DFT results

Calculations on gaseous TaF5(OMe2)⁻ (doublet, anion of: (dimethyl ether)pentafluorotantalum) with ωB97X-D3(BJ) yield a Hirshfeld charge on Ta of 0.55 e, a lowest Hirshfeld (stockholder) charge at any one fluorine centre of -0.36 e, a most positive Hirshfeld charge on a single F atom of -0.30 e, a Hirshfeld charge on the dimethyl ether ligand of 0.10 e, a Hirshfeld spin density on Ta of 0.80 and a lowest Hirshfeld atomic spin density among the F atoms of 0.00. With ωB97X-D3(BJ), we obtain for gaseous TaCl5(C2H4)⁻ (doublet, anion of: pentachloro(ethylene)tantalum) a Hirshfeld charge on Ta of 0.43 e, a lowest Hirshfeld (stockholder) charge at any one chlorine centre of -0.31 e, a most positive Hirshfeld charge on a single Cl atom of -0.24 e, a total Hirshfeld charge of the C2H4 fragment of -0.07 e, a Hirshfeld spin density on Ta of 0.61 and a lowest Hirshfeld atomic spin density among the Cl atoms of 0.00. Calculations on gaseous TaCl4(NMe2)⁻ (doublet, anion of: tetrachloro(dimethylamido)tantalum) with ωB97X-D3(BJ) yield a Hirshfeld charge on Ta of 0.47 e, a lowest Hirshfeld (stockholder) charge at any one chlorine centre of -0.33 e, a most positive Hirshfeld charge on a single Cl atom of -0.29 e, a net charge on the dimethylamino ligand from Hirshfeld population analysis of -0.23 e, a Hirshfeld spin density on Ta of 0.79 and a lowest Hirshfeld atomic spin density among the Cl atoms of 0.02. Calculations on gaseous TaFCl (name: chlorofluorotantalum) with ωB97X-D3(BJ) (remark: a ground state's spin is unsure) yield a Hirshfeld charge on Ta of 0.45 e, a Hirshfeld charge on F of -0.24 e, a Hirshfeld charge on Cl of -0.20 e, a Hirshfeld spin density on Ta of 2.96, a Hirshfeld spin density on F of 0.01 and a Hirshfeld spin density on Cl of 0.03. With ωB97X-D3(BJ), we obtain for gaseous TaPhF4⁺ (doublet, cation of: tetrafluoro(phenyl)tantalum) a Hirshfeld charge on Ta of 1.01 e, a Hirshfeld charge on the phenyl ligand of 0.71 e, a lowest Hirshfeld (stockholder) charge at any one fluorine centre of -0.20 e, a most positive Hirshfeld charge on a single F atom of -0.16 e, a Hirshfeld spin density on Ta of 0.00 and a Hirshfeld spin population on the phenyl ligand of 1.01. With ωB97X-D3(BJ), we obtain for gaseous Ta(NMe2)4⁻ (singlet, anion of: tetrakis(dimethylamido)tantalum) (remark: the ion is at best metastable) a Hirshfeld charge on Ta of 0.34 e and a q_Hirshfeld per NMe2 ligand of -0.34 e. Calculations on gaseous TaCl4⁻ (triplet, anion of: tantalum tetrachloride) with ωB97X-D3(BJ) (remark: a ground state's spin is unsure) yield a Hirshfeld charge on Ta of 0.31 e, a per-atom Cl Hirshfeld charge of -0.33 e, a Hirshfeld spin density on Ta of 1.58 and a Hirshfeld spin density on each chlorine atom of 0.11. With ωB97X-D3(BJ), we obtain for gaseous TaF5(py)⁻ (doublet, anion of: pentafluoro(pyridine)tantalum) a Hirshfeld charge on Ta of 0.78 e, a lowest Hirshfeld (stockholder) charge at any one fluorine centre of -0.29 e, a most positive Hirshfeld charge on a single F atom of -0.27 e, a Hirshfeld charge on the pyridine ligand of -0.39 e, a Hirshfeld spin density on Ta of 0.11 and a Hirshfeld spin density on each fluorine atom of 0.01. Calculations on gaseous TaH2Cl3⁻ (doublet, anion of: trichlorodihydridotantalum) with ωB97X-D3(BJ) yield a Hirshfeld charge on Ta of 0.30 e, a per-atom H Hirshfeld charge of -0.17 e, a lowest Hirshfeld (stockholder) charge at any one chlorine centre of -0.36 e, a most positive Hirshfeld charge on a single Cl atom of -0.25 e, a Hirshfeld spin density on Ta of 0.82 and a Hirshfeld spin density on each hydrogen atom of 0.01. Calculations on gaseous Ta(iPr)F4 (name: tetrafluoro(isopropyl)tantalum) with ωB97X-D3(BJ) yield a Hirshfeld charge on Ta of 0.90 e, an isopropyl Hirshfeld charge of 0.00 e, a lowest Hirshfeld (stockholder) charge at any one fluorine centre of -0.24 e and a most positive Hirshfeld charge on a single F atom of -0.22 e. With ωB97X-D3(BJ), we obtain for gaseous TaEtCl3 (name: trichloro(ethyl)tantalum) a Hirshfeld charge on Ta of 0.56 e, a net Hirshfeld charge on the Et ligand of -0.11 e, a lowest Hirshfeld (stockholder) charge at any one chlorine centre of -0.17 e, a most positive Hirshfeld charge on a single Cl atom of -0.14 e, a Hirshfeld spin density on Ta of 0.80 and a Hirshfeld spin population summed over the atoms of the ethyl ligand of 0.04. With ωB97X-D3(BJ), we obtain for gaseous TaClBr2⁺ (doublet, cation of: dibromochlorotantalum) a Hirshfeld charge on Ta of 0.73 e, a Hirshfeld charge on Cl of 0.05 e, a per-atom Br Hirshfeld charge of 0.11 e, a Hirshfeld spin density on Ta of 1.00, a Hirshfeld spin density on Cl of 0.00 and a Hirshfeld spin density on each bromine atom of 0.00. Calculations on gaseous Ta(O)H (name: hydridooxotantalum) with ωB97X-D3(BJ) (remark: a ground state's spin is unsure) yield a Hirshfeld charge on Ta of 0.54 e, a Hirshfeld charge on O of -0.39 e, a Hirshfeld charge on H of -0.15 e, a Hirshfeld spin density on Ta of 1.98, a Hirshfeld spin density on O of -0.02 and a Hirshfeld spin density on H of 0.04. Calculations on gaseous Ta(NtBu)(NEtMe)⁺ (doublet, rearranged, cation of: (tert-butylimido)(ethylmethylamido)tantalum) with ωB97X-D3(BJ) yield a Hirshfeld charge on Ta of 0.77 e and a Hirshfeld spin density on Ta of 0.99. With ωB97X-D3(BJ), we obtain for gaseous Ta(NEtMe)⁺ (quartet, rearranged, cation of: (ethylmethylamido)tantalum) (remark: a ground state's spin is unsure) a Hirshfeld charge on Ta of 0.74 e and a Hirshfeld spin density on Ta of 2.91.